r²SCAN+D3(BJ)-ATM gives ordered Ge$_{1.5}$Si$_{1.5}$N$_4$ (Cc) (+3% biaxial strain in the (010) plane, other dimensions held) a calculated smallest valence-to-conduction band gap at the same k-point of 3.123 eV.
DFT (r2SCAN) gives Ca$_3$HfTi$_2$O$_9$ (P$\bar{3}$m1) (on the lattice of Sr3HfTi2O9) a calculated smallest valence-to-conduction band gap at the same k-point of 2.835 eV.